Compound	Space group	Method	Remark	Mixing enthalpy with respect to Pmm2 Hg$_{2}$Br$_{3}$I and Pmm2 Hg$_{2}$Cl$_{3}$I [meV/atom]
Hg$_{4}$Br$_{5}$ClI$_{2}$	Fmm2	HSE06+D3(BJ)	doubtful: the cell and its end members may not have kept one structure	0.622